{"compound": "amorphous WO3 slab with a surface OH density of 4.1 per nm², modeling the native oxide on tungsten", "system": "reaction O-H* + Mo(NMe2)4 → O-Mo(NMe2)3* + HNMe2 (Mo(NMe2)4 = tetrakis(dimethylamido)molybdenum), at a gas pressure of 10 Pa, in a 1.46 nm² simulation cell", "method": "transition-state theory on rev-vdW-DF2//r2SCAN+rVV10", "remark": "not checked against measurements; one patch of a glass that a learned potential made", "Arrhenius activation energy of desorption of the gaseous product (250 °C) [eV]": 0.77, "log10 of the rate constant of desorption of the gaseous product in s⁻¹ (250 °C)": 11.1}
{"compound": "amorphous HfO2 with 6.7 F per nm²", "system": "reaction Mo(CO)6 → Mo(CO)5* + CO, 1.19 nm² cell, gas at 10 Pa", "method": "transition-state theory on r2SCAN+rVV10", "remark": "not checked against measurements; one patch of a glass that a learned potential made; the slab has a lower form", "Arrhenius activation energy of desorption of the gaseous product (250 °C) [eV]": 0.35, "log10 of the prefactor of desorption of the gaseous product in s⁻¹ (250 °C)": 15.4, "log10 of the rate constant of desorption of the gaseous product in s⁻¹ (250 °C)": 12.1}
{"compound": "amorphous SiO2 with 4.1 OH per nm²", "system": "reaction C8H11O2Si* + H2O → C8H12O3Si + H* at a full inhibitor layer of trimethoxy(phenyl)silane (bound by SiPh(OMe)3 + H* → SiC8H11O2* + CH4O; 2.1 per nm²), 1.45 nm² cell, gas at 10 Pa", "method": "transition-state theory on r2SCAN+rVV10", "remark": "this method missed its lab check on layers' densities and losses; one patch of a glass that a learned potential made; the slab has a lower form", "Arrhenius activation energy of desorption of the gaseous product (250 °C) [eV]": 0.88, "log10 of the prefactor of desorption of the gaseous product in s⁻¹ (250 °C)": 19.0, "log10 of the rate constant of desorption of the gaseous product in s⁻¹ (250 °C)": 10.5}
{"compound": "hydroxylated wurtzite ZnO(0001), with 5.6 bridging OH per nm²", "system": "reaction O-H* + RuCp2 → O-Ru(C5H5)* + CpH (RuCp2 = bis(cyclopentadienyl)ruthenium), 1.08 nm² cell, gas at 10 Pa", "method": "transition-state theory on rev-vdW-DF2//r2SCAN+rVV10", "remark": "not checked against measurements; the polar slab has an unscreened field", "Arrhenius activation energy of desorption of the gaseous product (250 °C) [eV]": 0.65, "log10 of the rate constant of desorption of the gaseous product in s⁻¹ (250 °C)": 12.0}